Calculated properties

Compound & Symmetry & Method & Result \\
\hline
KMnP & P4/nmm & hybrid DFT (HSE06) & calculated energy band gap 2.06 eV \\
TlScF$_4$ & P4/mbm & hybrid DFT (HSE06) & calculated direct band gap 5.59 eV \\
MgCrP$_2$O$_7$ & P2 & r2SCAN+U & V/N 13.4 Å^3/atom \\
type-a potassium copper trifluoride & - & hybrid DFT (HSE06) & calculated energy band gap 4.43 eV \\
PbPoS$_3$ & Pnma & r2SCAN+rVV10 & density ρ 6.57 g/cm3; energy relative to competing phases -65 meV/atom; cohesive energy 3.29 eV/atom \\
NaLu2NbO6 & R3 & hybrid DFT (HSE06) & calculated energy band gap 5.69 eV \\
AgHgOI & I212121 & r2SCAN+D4 & density ρ 7.52 g/cm3 \\
Fe3Ga2Ge3 & P-4n2 & DFT (r2SCAN) & magnetic moment 0.00 μB/atom \\